Computed values

Within r²SCAN, a neutral Rh-on-Y antisite in YRh2Sn (P63/mmc) (32-atom cell) is found to have an avg. 1NN radial relaxation around the defect (+ outward, − inward) of -0.154 angstrom and a greatest distance moved by any host atom of 0.174 angstrom.